La3Rh2In3 (P31m), neutral In-on-Rh antisite, 24-site supercell by DFT-r2SCAN => average outward relaxation of the first-neighbor shell around the defect 0.129 Å, maximum atomic displacement in the host lattice 0.247 Å
Cu8Sb (I4/mmm) by PET-MAD-S 1.6 (machine-learned potential) => lowest zone-centre optic mode frequency (negative when imaginary) 94.35 cm^-1
MgCdZnO3 (P-4m2), N at the O position (next to 2 Cd and 2 Zn), sublattice concentration 1/24 by DFT-PBEsol => total magnetic moment per cell 1 Bohr magnetons, largest local spin magnetic moment μ_spin 0.429 Bohr magnetons
Ca3PtAl3Sn2, (10-10) thin film, approximately 12 Å thick, indexed in the ordered unit cell, with Mg on the outermost Ca sites by DFT-r2SCAN => work function Φ 4.26 eV
Mg7In (C2/m), neutral In-on-Mg antisite (next to 12 Mg), 32-site supercell by DFT-r2SCAN => average outward relaxation of the first-neighbor shell around the defect -0.006 Å, maximum atomic displacement in the host lattice 0.024 Å
LuAgTe2 (P-421m), (100) surface, 10.3 Å film by HISS => ionization potential 6.07 eV
YScTa2O8 (P2) by CAM-B3LYP => theoretical E_g 9.00 eV
In4AlP5 (I-4m2) by DFT (LDA) => lowest zone-centre optic mode frequency (negative when imaginary) 55.33 cm^-1
Ca8Zn6CdIn (Cmmm) by DFT-r2SCAN => density 3.839 g cm⁻³, ⟨d_NN⟩ 3.191 Å, lattice parameter along the a axis 7.447 Å, b-axis lattice constant 14.89 Å, c-axis length 7.333 Å, mean bond length at the In site for 8-fold coordination 3.242 Å
LaBiO2Se (P21/m), (010) surface, 6.1 Å film by HSEsol+SOC (remark: doubtful: it includes the strain energy of another functional's geometry) => surface energy 0.69 J/m²
Sr2Pt5Ag5 (Pmmm), Al at the Pt position (next to 5 Ag and 3 Pt), sublattice concentration 1/10 by DFT-PBEsol => density of states within about 0.4 eV of the Fermi energy 0.373 states/eV per atom
barium azide (P2_1/m), As at the N position (site 5 of 6), sublattice concentration 1/48 by DD-PBE0 => theoretical largest eigenvalue gap in the neighborhood of the Fermi level 5.580 eV, theoretical occupied-unoccupied gap 5.580 eV
perovskite lanthanum titanium trioxide (Pnma), (100) facet, 5.6 Å thick film by DFT-PBEsol => density of states within about 0.2 eV of the Fermi energy 0.532 states/eV per atom
LiFePb2O6, (010) thin film, approximately 8 Å thick, indexed in the ordered unit cell, with Sn on the outermost Pb sites by DFT-HSE06 => net spin moment 0.50 μB per atom
Sc3O (P6_322), neutral interstitial N atom, 24-atom supercell, O-rich conditions by DFT (LDA) (remark: doubtful: it includes the strain energy of another functional's geometry) => formation enthalpy -4.04 eV
In5P4Sb, (010) film, about 11 Å thick ({110} on the underlying cubic axes) by HSEsol => ionization potential 5.01 eV
MgIn2Se4 (Fd-3m), neutral In vacancy, 28-atom cell, from the pure elements by DFT-HSE06 (remark: doubtful: it includes the strain energy of another functional's geometry) => formation enthalpy 5.85 eV
MgIr8, (110) thin film, roughly 12 Å in thickness, a {100} face of the cubic parent, outermost iridium substituted with platinum by HISS => theoretical E_g 0.00 eV
sodium nickel oxide (P2_1/c), (110) facet, 11.7 Å thick film by DFT-r2SCAN => ionization potential 4.17 eV
NiBiSe (P2_13), neutral Se-on-Bi antisite, 24-atom simulation cell, with respect to the elemental phases by PET-OMat-S (machine-learned potential) => formation enthalpy 0.15 eV
MgZr2Ti (P4/mmm), neutral interstitial H atom, 36-site supercell by DFT-r2SCAN => maximum atomic displacement in the host lattice 0.048 Å
BaLaNO (R3m), (11-20) surface, 7.5 Å film by HISS => EA 0.91 eV
MgLaSc2Pd4 (R-3m) by PET-OMAD-S (machine-learned potential) => elastic constant C44 27.57 GPa, ν (Hill average) 0.355, v_L (polycrystal) 4.008 km/s, shear sound speed (polycrystalline) 1.899 km/s, Debye temperature from elastic wave velocities 237.9 K
Y4HfRh5 (P4/mmm), (110) surface, 4.7 Å film by DFT-HSE06 => work function Φ 3.34 eV
MgSiPAs (Cc), (010) facet, 12.4 Å thick film by HISS => EA 4.11 eV
TaAlF5 (C2/m) by mBEEF (remark: doubtful: the cells may differ in a second way, such as a distortion that only some of them made, so their differences needn't come from the stated change) => density of states within about 0.4 eV of the Fermi energy 0.808 states/eV per atom
HfCr2Al5 (C2/m), Nb substituting for Hf, 1 in 4 by DFT-HSE06 (remark: doubtful: the cells may be in different spin or electronic states, so their differences needn't come from the stated change) => substitutional energy -10.73 eV
Ir5Ge7 (I4mm), Fe substituting for Ir (5-fold site), 1 in 15 by DFT-HSE06 => density of states within about 0.4 eV of the Fermi energy 0.343 states/eV per atom
thorium nitride iodide (P4/nmm), nanosheet, 3-layer by rev-vdW-DF2 => EA 3.43 eV
CdHgZnS3 (P2_1) by DFT-HSE06 => theoretical E_g^dir 1.839 eV
Mo3VS3Se5 (P3m1), Al at the Mo position (site 1 of 3), sublattice concentration 1/9 by DFT-HSE06 (remark: doubtful: it includes the strain energy of another functional's geometry) => substitutional energy 3.01 eV
Mn2Te3 (P6_3/mcm), (10-11) facet, 8.1 Å thick film by DFT-PBEsol => work function Φ 4.54 eV